Simulation summary

compound, space group, functional, Ta₈CuAuGa₂–Ta₈CuAuAl₂ mixing energy (P422 endmembers as reference) [meV per atom]
tetragonal Ta₈CuAuAlGa, P422, PET-MAD-S 1.6 (machine-learned potential), 6.486